DFT results

With rev-vdW-DF2, we obtain for the dissociation of adsorbed SiI2CH2CHCH2 into adsorbed SiICH2CHCH2 and I on the Ni/Si-terminated NiSi(111) surface a silicon-iodine distance in the activated complex (bond being broken) of 3.15 Å, a ν_imag of the transition state (magnitude, slab frozen) of 81 1/cm, a net atomic Bader charges summed over the adsorbate in the transition state of -1.22 e and a ΔE_ZPE‡ for the forward reaction of -0.02 eV. Calculations on the surface reaction SiHI2* → SiHI* + I* on the Si-terminated MnP-type RhSi(011) surface (axes b < a < c) with rev-vdW-DF2 yield a silicon-iodine distance in the activated complex (bond being broken) of 2.71 Å, a ν_imag of the transition state (magnitude, slab frozen) of 36 1/cm, a net atomic Bader charges summed over the adsorbate in the transition state of 0.12 e and a ΔE_ZPE‡ for the forward reaction of -0.01 eV.